Computed values

Compound & Space group & Case & Theory & Result \\
\hline
(001)-oriented Mo$_{2}$Ta$_{6}$Hf surface & #12 & 9.4 Å thick film & PBEsol & surface formation energy 2.84 J/m2 \\
PdNiAu2Sn6 & P21/c & (010) surface, 12.8 Å film & r²SCAN+rVV10 & density of states within about 0.2 eV of the Fermi energy 0.384 states/eV per atom \\